Simulation summary

DFT-PBEsol gives the (311) dinickel boride surface (space group Fm3̄m, no. 225) (8.7 Å slab) a surface energy of 2.8 J/m2.
WC predicts that the (010) surface of Ga5P2AsSb2 (space group Imm2) (8.1 Å film) (remark: doubtful: it includes the strain energy of another functional's geometry) has a surface energy of 0.6 J/m2.
MACE-MPA-0 (machine-learned potential) gives the (100) YAgSe₂ surface (space group P4̄2₁m, no. 113) (13.2 Å slab) a surface energy of 0.5 J/m2.
DFT (LDA) predicts that the (010) InAl₂NAs₂ surface (space group Cm, no. 8) (5.6 Å slab) (remark: doubtful: it includes the strain energy of another functional's geometry) has a surface energy of 0.9 J/m2.